Within PBEsol on HSE06 geometries, a defect pair of the Li interstitial and Al at the Hf position (Li(i)–Al(Hf)) in baddeleyite-type hafnium dioxide (charge +1, spin 1/2, about C1 symmetry, nucleus: O with 3 Hf at 2.09 to 2.17 Å and 1 O at 2.17 Å, 2.17 Å from the atom with the most spin) is found to have an isotropic ¹⁷O hyperfine coupling a of -48.9 MHz, an axial ¹⁷O hyperfine coupling b (A∥ = a + 2b) of -65.5 MHz, a quadrupole coupling eQVzz/h of ¹⁷O of -5.46 MHz and a net spin on the atom (in its Voronoi cell) of 0.411 electrons.

Within HSE06, S on O's site next to interstitial O in α-quartz SiO2 [P3221] (charge +1, spin 1/2, about C1 symmetry, nucleus: O with 2 Si at 1.59 to 1.63 Å, 2.93 Å from the atom with the most spin) is found to have an isotropic ¹⁷O hyperfine coupling a of -1.93 MHz, an axial ¹⁷O hyperfine coupling b (A∥ = a + 2b) of -2.48 MHz, a quadrupole coupling eQVzz/h of ¹⁷O of -4.98 MHz, a field-gradient asymmetry η of 0.16, a net spin on the atom (in its Voronoi cell) of 0.014 electrons and a net p spin on the atom (in its PAW sphere) of 0.011 electrons.

A defect pair of Y at the Zr position and Sc at the Zr position (Y(Zr)–Sc(Zr)) in monoclinic zirconium oxide (charge -1, spin 1/2, about C1 symmetry, nucleus: O with 2 Zr at 2.00 to 2.12 Å and 1 Y at 2.17 Å, 2.9 Å from the atom with the most spin) was studied in PBEsol on HSE06 geometries (remark: this charge is never the stable one), where its isotropic ¹⁷O hyperfine coupling a equals -4.37 MHz, its axial ¹⁷O hyperfine coupling b (A∥ = a + 2b) equals -7.94 MHz, its quadrupole coupling eQVzz/h of ¹⁷O equals -1.07 MHz and its net spin on the atom (in its Voronoi cell) equals 0.051 electrons.

A defect pair of Y at the Al position and Si at the Al position (Y(Al)–Si(Al)) in α-aluminium oxide (charge 0, spin 1/2, about C3 symmetry, nucleus: O with 2 Al at 1.77 to 1.79 Å and 1 Y at 2.17 Å, 2.35 Å from the atom with the most spin, mean of 3 alike) was studied in HSE06 (remark: this charge is never the stable one), where its isotropic ¹⁷O hyperfine coupling a equals -82.7 MHz, its axial ¹⁷O hyperfine coupling b (A∥ = a + 2b) equals -15.6 MHz, its quadrupole coupling eQVzz/h of ¹⁷O equals -3.15 MHz, its field-gradient asymmetry η equals 0.78, its net spin on the atom (in its Voronoi cell) equals 0.106 electrons and its net s spin on the atom (in its PAW sphere) equals 0.009 electrons.

A defect pair of a Mg-site vacancy and N at the O position (V(Mg)–N(O)) in periclase (magnesia) (charge 0, spin 1/2, about Cs symmetry, nucleus: O with 6 Mg at 1.96 to 2.16 Å, 3.24 Å from the atom with the most spin) was studied in HSE06 (remark: this charge is never the stable one), where its isotropic ¹⁷O hyperfine coupling a equals -3.62 MHz, its axial ¹⁷O hyperfine coupling b (A∥ = a + 2b) equals -2.07 MHz, its quadrupole coupling eQVzz/h of ¹⁷O equals -0.50 MHz, its field-gradient asymmetry η equals 0.30, its net spin on the atom (in its Voronoi cell) equals 0.011 electrons and its net s spin on the atom (in its PAW sphere) equals 0.001 electrons.

A defect pair of P at the Si position and La at the Hf position (P(Si)–La(Hf)) in zircon-type hafnium orthosilicate (charge -1, spin 1/2, about C1 symmetry, nucleus: O with 1 P at 1.67 Å and 2 Hf at 2.07 to 2.21 Å, 1.67 Å from the atom with the most spin) was studied in PBEsol on HSE06 geometries (remark: this charge is never the stable one), where its isotropic ¹⁷O hyperfine coupling a equals -123 MHz, its axial ¹⁷O hyperfine coupling b (A∥ = a + 2b) equals -24.2 MHz, its quadrupole coupling eQVzz/h of ¹⁷O equals -3.85 MHz and its net spin on the atom (in its Voronoi cell) equals 0.156 electrons.

A defect pair of N at the O position and Ag at the Zn position (N(O)–Ag(Zn)) in wurtzite zinc(II) oxide [P63mc] (charge -1, spin 1/2, about C3v symmetry, nucleus: O with 4 Zn at 1.95 to 2.02 Å, 3.08 Å from the atom with the most spin, mean of 3 alike) was studied in DD-PBE0 on HSE06 geometries, where its isotropic ¹⁷O hyperfine coupling a equals -10.5 MHz, its axial ¹⁷O hyperfine coupling b (A∥ = a + 2b) equals -3.01 MHz, its quadrupole coupling eQVzz/h of ¹⁷O equals 0.54 MHz and its net spin on the atom (in its Voronoi cell) equals 0.016 electrons.

Mn at the Sn position (Mn(Sn)) in rutile stannic oxide (charge +1, spin 2, about C2v symmetry, nucleus: O with 1 Mn at 2.05 Å and 2 Sn at 2.25 Å, 2.05 Å from the atom with the most spin) was studied in r2SCAN on HSE06 geometries (remark: in a test radical the isotropic part was over 25% off the all-electron value), where its isotropic ¹⁷O hyperfine coupling a equals -17.8 MHz and its axial ¹⁷O hyperfine coupling b (A∥ = a + 2b) equals -22.8 MHz.

Mg on Hf's site next to interstitial H in HfZrO4 [Pc] (polar orthorhombic phase, Hf and Zr in alternate (001) planes, charge 0, spin 1/2, about C1 symmetry, nucleus: O with 1 Mg at 2.10 Å, 1 Hf at 2.27 Å and 1 Zr at 2.27 Å, with the most spin) was studied in DD-PBE0 on HSE06 geometries (remark: this charge is never the stable one), where its isotropic ¹⁷O hyperfine coupling a equals -43.0 MHz, its axial ¹⁷O hyperfine coupling b (A∥ = a + 2b) equals -123 MHz, its quadrupole coupling eQVzz/h of ¹⁷O equals -14.1 MHz and its net spin on the atom (in its Voronoi cell) equals 0.827 electrons.

Within HSE06, Pd on Ti's site in rutile TiO2 [P42/mnm] (charge +2, spin 1, about Cs symmetry, nucleus: O with 1 Pd at 1.95 Å and 2 Ti at 1.95 to 1.97 Å, 2.97 Å from the atom with the most spin, mean of 2 alike) (remark: a lower, rearranged state exists) is found to have an isotropic ¹⁷O hyperfine coupling a of 1.43 MHz, an axial ¹⁷O hyperfine coupling b (A∥ = a + 2b) of 2.27 MHz, a quadrupole coupling eQVzz/h of ¹⁷O of -7.74 MHz, a field-gradient asymmetry η of 0.43, a net spin on the atom (in its Voronoi cell) of -0.005 electrons and a net p spin on the atom (in its PAW sphere) of -0.005 electrons.

Fe on Ga's site next to Li on Ga's site in β-Ga2O3 [C2/m] (charge -1, spin 2, on the Ga site with 4 O at a mean 1.84 Å and the Ga site with 6 O at a mean 2.00 Å, about C1 symmetry, nucleus: O with 1 Fe at 1.70 Å, 1 Ga at 2.03 Å and 1 Li at 2.09 Å, 1.7 Å from the atom with the most spin) was studied in DD-PBE0 on HSE06 geometries, where its isotropic ¹⁷O hyperfine coupling a equals -8.98 MHz, its axial ¹⁷O hyperfine coupling b (A∥ = a + 2b) equals 12.9 MHz, its quadrupole coupling eQVzz/h of ¹⁷O equals -7.94 MHz and its net spin on the atom (in its Voronoi cell) equals 0.059 electrons.

Within PBEsol on HSE06 geometries, a defect pair of Y at the La position and Hf at the La position (Y(La)–Hf(La)) in A-lanthanum(III) oxide (charge 0, spin 1/2, about C1 symmetry, nucleus: O with 1 Y at 2.22 Å and 3 La at 2.34 to 2.38 Å, 4.45 Å from the atom with the most spin, mean of 2 alike) is found to have an isotropic ¹⁷O hyperfine coupling a of -0.95 MHz, an axial ¹⁷O hyperfine coupling b (A∥ = a + 2b) of -2.97 MHz, a quadrupole coupling eQVzz/h of ¹⁷O of 0.57 MHz and a net spin on the atom (in its Voronoi cell) of 0.055 electrons.